Computed values

Compound	Case	Functional	Al–F separation for the bond created by the reaction [angstrom]	Mayer bond order (MBO) of the Al–F bond created during the reaction
Ga(CH₃)₂F···Al(CH₃)₂F product complex formed by gas-phase ligand exchange between Ga(CH₃)F₂ and Al(CH₃)₃	singlet state	ωB97X-D3(BJ)	1.81	0.62